DFT results

compound; symmetry; case; theory; remark; result
HfZrO4; Pc, No. 7; vacancy–La complex (v_O–La_Zr), polar orthorhombic phase, Hf and Zr in alternate (001) planes, charge -1, on the O site with 2 Zr at 2.04 to 2.16 Å and 1 Hf at 2.13 Å, atom: O with 2 Hf at 2.09 to 2.21 Å, 1 Zr at 2.17 Å and 1 La at 2.48 Å, 2.5 Å from the defect; HSE06 ΔSCF on r2SCAN geometries; such values missed their lab check; "O 1s BE shift referenced to the same crystallographic site in the pristine host -0.54 eV; O 1s binding energy minus its site-averaged value in the defect-free lattice -0.31 eV"
α-AlF3(01-12) with one added AlF3 unit; -; ligand transfer F* + SOCl2 → Cl* + SOFCl, which hands Cl to the added Al atom (originally bonded to 5 F), 1.92 nm² cell; transition-state theory on rev-vdW-DF2//r2SCAN+rVV10; "r2SCAN+rVV10 missed its lab check on barriers; a lower path may exist; the barrier may be largely the molecule's release from another site"; "log10 of the rate per empty site in s⁻¹ for gas-phase reactant at 1 Torr crossing the barrier at 250 °C -12.1; log10 of the rate per empty site in s⁻¹ for gas-phase reactant at 1 Torr crossing the barrier at 350 °C -10.0; lg(k/s⁻¹) at 150 °C, reactant already adsorbed -16.5; lg(k/s⁻¹) at 250 °C, reactant already adsorbed -10.8; lg(k/s⁻¹) at 350 °C, reactant already adsorbed -6.9"
a shorted capacitor of wurtzite Ga0.67Sc0.33N (0001) between B-ended TiB2(0001) electrodes; -; 8 cation planes thick, ordered alloy with zigzag chains of the rarer cation, AlB2-type TiB2 strained to fit the film, single domain; r2SCAN+rVV10; "not checked against measurements; the electrode is strained by up to 5.3%; an electrode reconstructed; an interface reacted"; normal component of the electric field within the film (negative if directed against the polarisation) 5.1 MV/cm
dangling bond on a silicon atom with two Si and one O nearest neighbors, in the vicinity of the interface of the Si(001)/SiO2/Hf0.5Zr0.5O2 stack; -; 0.6 Å into the Si from interface 1, the upper (001) face of Si against SiO2, total charge 0, reaction: Si• + H2 → Si-H + H; hybrid DFT (HSE06); "one path at one site in one model; this method missed its lab check"; reaction energy for infinitely separated reactants and products 1.01 eV
adlayer of iPr-dad on Al-terminated NiAl(100); -; 1.49 nm² cell, iPr-dad: 1,4-diisopropyl-1,4-diazabutadiene; optB88-vdW//rev-vdW-DF2; not checked against measurements; "mean adsorption energy (per adsorbate, negative for favorable adsorption) at a surface density of 0.7 nm⁻² -4.19 eV; mean adsorption energy (per adsorbate, negative for favorable adsorption) at a surface density of 1.3 nm⁻² -4.18 eV; mean adsorption energy (per adsorbate, negative for favorable adsorption) at a surface density of 2.0 nm⁻² -3.80 eV"
initially bare Co(0001), after adsorbing 4.8 Cl per nm²; -; 0.63 nm² cell; r2SCAN+rVV10; -; "mean Bader charge (added Cl bonded to 3 Co, in an hcp hollow) -0.55 e; mean Cl-Co bond length (added Cl bonded to 3 Co, in an hcp hollow) 2.343 Å"
interstitial Rh in amorphous GeSe; -; defect charge +1, EF at mid-gap, mean over cells (lowest-energy site in each); PBEsol on r2SCAN geometries; "not checked against measurements; a learned potential made the glass"; "incorporation energy with respect to bulk Rh -0.86 eV; solution energy with a gas-phase Rh atom as reference -7.53 eV"
α-Al2O3; R-3c; Zn on Al's site next to Zn on Al's site, charge +1, spin 3/2, about C1 symmetry, nucleus: Zn with 6 O at 1.92 to 2.14 Å, part of the defect, 2.05 Å from the atom with the most spin; DD-PBE0 on HSE06 geometries; the ground state is unsure; "zinc-67 nuclear quadrupole coupling constant (NQCC) 17.8 MHz; Voronoi atomic spin population ρ 0.132 electrons"